Simulation summary

m-HfO2(010) between two Mo(110) contacts (5.6 extra O/nm²), Hf atom (bonded to 6 O at 2.02 to 2.21 Å and 1 H at 2.15 Å; bonded to the added H; 3.2 Å into the monoclinic HfO2(010) from the electrode's outer plane) at H on O's site (1.8 Å into the monoclinic HfO2(010) from the electrode's outer plane) in a stack by r²SCAN ΔSCF (remark: atoms' shifts narrowly missed their lab check; one small model of the interface; a final state screened by an electron from the metal, up to 1 eV under the poorly screened one; the oxide's binding energies are probably too high) -> Hf 4f BE shift vs. HfF4(g) (solid from E_F, gas from E_vac) -8.71 eV